r2SCAN gives an O atom (bonded to 1 In, 1 Ga and 2 Zn; 3.01 Å from the defect) at an O vacancy (charge 0; the missing O was bonded to 2 In, 1 Ga and 1 Zn; nearest metals Ga at 1.4 Å, Zn at 1.6 Å, In at 2.5 Å, In at 2.9 Å and Ga at 3.1 Å) in a-InGaZnO4 (low density, 5.53 g/cc) (remark: not checked against measurements; a learned potential made the glass; with the core hole its sign may differ) an initial-state contribution to the O 1s binding energy shift from the average over O atoms in the defect-free film of 0.44 eV and a defect-induced initial-state shift in the O 1s binding energy of the same atom of -0.10 eV.